DFT-r2SCAN run on LuAG (Lu3Al5O12) finished: static dielectric constant = 11.7
DFT-r2SCAN run on Sr2GaAlS5 (Cmc2_1) finished: elastic constant (C11) = 134 GPa, elastic constant (C12) = 38.4 GPa, elastic constant (C13) = 28.3 GPa, elastic constant (C22) = 59.8 GPa, elastic constant (C23) = 41.9 GPa, elastic constant (C33) = 83.8 GPa
HSE06 with spin–orbit coupling run on Mg2ZnTe3 (Cc), holes finished: Seebeck coefficient at 300 K (doping 1e+18 per cm³) = 512 μV/K, Seebeck coefficient at 300 K (doping 1e+19 per cm³) = 316 μV/K, Seebeck coefficient at 300 K (doping 1e+20 per cm³) = 141 μV/K, Seebeck coefficient at 300 K (doping 1e+21 per cm³) = 38 μV/K
r2SCAN+U run on MnIn(BO3)2 (P-1), at 300 K finished: lattice thermal conductivity (a) = 15 W/(m K), lattice thermal conductivity (b) = 12 W/(m K), lattice thermal conductivity (c) = 11 W/(m K)
DFT-r2SCAN run on half-Heusler HfCoBi finished: isochoric specific heat at 298 K = 0.159 J/(g K)
DFT-r2SCAN run on Gd2O2Se (P-3m1), at 600 K finished: lattice thermal conductivity (a) = 6.8 W/(m K), lattice thermal conductivity (b) = 6.8 W/(m K), lattice thermal conductivity (c) = 4.6 W/(m K)
DFT-r2SCAN run on SrCaZnAsP (Cmc21) (remark: signs depend on the cell's orientation) finished: piezoelectric strain coefficient (d15) = 4.3 pC/N, piezoelectric strain coefficient (d24) = 11.9 pC/N, piezoelectric strain coefficient (d31) = 1.6 pC/N, piezoelectric strain coefficient (d32) = 15.7 pC/N, piezoelectric strain coefficient (d33) = -24.8 pC/N
r2SCAN with spin–orbit coupling run on Sr2Zr7O16 (R-3), holes finished: Seebeck coefficient at 600 K (doping 1e+18 per cm³) = 725 μV/K, Seebeck coefficient at 600 K (doping 1e+19 per cm³) = 527 μV/K, Seebeck coefficient at 600 K (doping 1e+20 per cm³) = 329 μV/K, Seebeck coefficient at 600 K (doping 1e+21 per cm³) = 141 μV/K
DFT-HSE06 run on BiSb7Te12 (C2/m), holes finished: Seebeck coefficient at 900 K (doping 1e+18 per cm³) = 59 μV/K, Seebeck coefficient at 900 K (doping 1e+19 per cm³) = 357 μV/K, Seebeck coefficient at 900 K (doping 1e+20 per cm³) = 227 μV/K, Seebeck coefficient at 900 K (doping 1e+21 per cm³) = 84 μV/K
DFT-r2SCAN run on Cu6TaVS8 (P-4m2) (remark: signs depend on the cell's orientation) finished: second-harmonic coefficient (d31) = -5.09 pm/V
HSE06 with spin–orbit coupling run on Zr3Pd4As4 (Pm) finished: undoped conductivity over relaxation time (third, 300 K) = 16 ×10¹⁸ per Ω m s, undoped conductivity over relaxation time (third, 600 K) = 17 ×10¹⁸ per Ω m s, undoped conductivity over relaxation time (third, 900 K) = 18 ×10¹⁸ per Ω m s
r2SCAN with spin–orbit coupling run on SC16 GaAs (Pa-3), electrons (remark: The undoped crystal's own electrons and holes change the coefficient by 10 μV/K or more up to 10¹⁸ per cm³ at 300 K, up to 10¹⁹ at 600 K and up to 10¹⁹ at 900 K, and the second set's often at heavier doping and lower temperature too. Those values hang on the gap, and on giving electrons and holes the same relaxation time. r2SCAN can close a real gap) finished: Seebeck coefficient at 900 K (doping 1e+18 per cm³) = -105 μV/K, Seebeck coefficient at 900 K (doping 1e+19 per cm³) = -142 μV/K, Seebeck coefficient at 900 K (doping 1e+20 per cm³) = -168 μV/K
r2SCAN with spin–orbit coupling run on La4YN5 (I4) (remark: The undoped crystal's own electrons and holes change the coefficient by 10 μV/K or more up to 10¹⁹ per cm³ at 600 K and up to 10²⁰ at 900 K, and the second set's often at heavier doping and lower temperature too. Those values, of which some even have their sign reversed, hang on the gap, and on giving electrons and holes the same relaxation time. r2SCAN usually makes a gap too narrow. HSE06 gives these bands a gap of 0.92 eV) finished: undoped carriers of each sign (300 K) = 2.5e+15 per cm³, undoped carriers of each sign (600 K) = 7.8e+17 per cm³, undoped carriers of each sign (900 K) = 7.1e+18 per cm³
r2SCAN with spin–orbit coupling run on CsGa3 (I-4m2) (remark: The undoped crystal's own electrons and holes change the coefficient by 10 μV/K or more up to 10¹⁹ per cm³ at 600 K and up to 10²⁰ at 900 K, and the second set's often at heavier doping and lower temperature too. Those values hang on the gap, and on giving electrons and holes the same relaxation time. r2SCAN usually makes a gap too narrow. HSE06 gives these bands a gap of 0.43 eV) finished: undoped conductivity over relaxation time (a, 300 K) = 0.020 ×10¹⁸ per Ω m s, undoped conductivity over relaxation time (a, 600 K) = 1.1 ×10¹⁸ per Ω m s, undoped conductivity over relaxation time (a, 900 K) = 4.9 ×10¹⁸ per Ω m s, undoped conductivity over relaxation time (c, 300 K) = 0.0067 ×10¹⁸ per Ω m s, undoped conductivity over relaxation time (c, 600 K) = 0.39 ×10¹⁸ per Ω m s, undoped conductivity over relaxation time (c, 900 K) = 1.8 ×10¹⁸ per Ω m s
DFT-r2SCAN run on MgZnPdF6 (P-31c), at 300 K finished: lattice thermal conductivity = 6.6 W/(m K), isotopically pure lattice thermal conductivity = 6.7 W/(m K), lattice thermal conductivity in 100 nm grains = 4.4 W/(m K), lattice thermal diffusivity = 2.3 mm²/s, isochoric heat capacity = 2.93 MJ/(m³ K), heat capacity weighted anharmonic linewidth percent of frequency = 2.1
r2SCAN+rVV10 run on YAsS4 (P-1), at 300 K finished: frequency below which heat is carried (50%) = 35 cm-1, frequency below which heat is carried (90%) = 103 cm-1